First-principles data

Crystal & Space group & System & Functional & Remark & Result \\
\hline
Cs2HgPo2 & P-1 & - & PBEsol & - & unit-cell edge length a 5.287 Å; length of lattice vector b 5.839 Å; unit-cell parameter c 8.934 Å; crystal density 5.717 g/cm3; average distance from each atom to its closest neighbor 3.204 Å; mean Hg–neighbor distance (2 nearest neighbors) 2.715 Å \\
RbF$_2$ & I4/mmm, No. 139 & - & r2SCAN & - & lowest zone-center optical phonon frequency (negative if imaginary) 96.86 cm⁻¹ \\
Zr$_3$S$_2$Se$_4$ & R3, No. 146 & at 1 GPa & vdW-DF3-opt1 & - & cell volume per atom 23.1 A^3/atom \\
LaCuSn & F$\bar{4}$3m, No. 216 & - & PBEsol & - & density of electronic states g(E) within roughly 0.2 eV on either side of the Fermi level 0.127 states/eV per atom; isotropic shear modulus μ (Hill approximation) 36.66 GPa; Hill-averaged Young's modulus 94.32 GPa; C11 156.2 GPa; C12 32.29 GPa; C44 25.43 GPa \\
MgGeS$_2$ & R$\bar{3}$m, No. 166 & - & PET-OMat-S (machine-learned potential) & - & cell volume per atom 19.2 A^3/atom \\
ZnIn$_2$TiO$_6$ & R3, No. 146 & [0001] axis strained uniaxially by -1.5% & r2SCAN & - & unit-cell edge length a 5.327 Å; unit-cell parameter c 13.99 Å; crystal density 6.360 g/cm3; average distance from each atom to its closest neighbor 1.971 Å; shortest center-to-vertex distance in the Zn coordination polyhedron 1.981 Å; maximum first-shell Zn–neighbour separation r$_{max}$ 1.981 Å \\
TiTaZn$_2$ & P4/mmm, No. 123 & - & MACE-MPA-0 (machine-learned potential) & - & isotropic shear modulus μ (Hill approximation) 59.58 GPa; Hill-averaged Young's modulus 157.0 GPa; C11 220.8 GPa; C12 106.1 GPa; C13 118.1 GPa; C33 170.3 GPa \\
Ga3AlPAs3 & R3m & +1.2% biaxial strain in the (11-20) plane & HSE06 & - & lowest zone-center optical phonon frequency (negative if imaginary) 54.46 cm⁻¹ \\
Mg$_2$SiGeP$_4$ & I$\bar{4}$, No. 82 & - & SG4 & - & bulk modulus B$_0$ 73 GPa \\
Al$_3$BSb$_4$ & Pmm2, No. 25 & - & SevenNet-0 (machine-learned potential) & - & cell volume per atom 26.6 A^3/atom \\
Au$_2$SbAsS$_4$ & P1, No. 1 & - & PBEsol & doubtful & mean high-frequency relative permittivity 10.60; n$_{avg}$ (long-wavelength limit, mean over directions) 3.255 \\
Ag2Al2SSe3 & C2 & - & r2SCAN & - & total (electronic + ionic) dielectric constant 8.4 \\
Al$_2$BAs$_3$ & I$\bar{4}$m2, No. 119 & biaxially strained by -0.75% in the (001) plane & PBEsol & - & lowest zone-center optical phonon frequency (negative if imaginary) 78.87 cm⁻¹; directionally averaged lattice thermal conductivity κ$_L$ at room temperature 38.71 W/(m·K); κ$_L$ (⊥ c, 300 K) 44.13 W/(m·K); orientation-averaged phonon thermal conductivity at room temperature for isotopically pure material 39.13 W/(m·K) \\
Mg$_2$LiNi & P4/mmm, No. 123 & - & LDA & doubtful & Fermi-surface average of v$_F$ 5.122 10⁵ m/s \\
barium aluminum tantalate (Ba$_2$AlTaO$_6$) & Fm$\bar{3}$m, No. 225 & - & HSE06 & without LO-TO splitting & ω$_{max}$(Γ) 798 cm⁻¹ \\
Be$_2$SnSiAs$_4$ & I$\bar{4}$, No. 82 & biaxially strained by +1.6% in the (110) plane & HSE06 & - & cell volume per atom 21.0 A^3/atom \\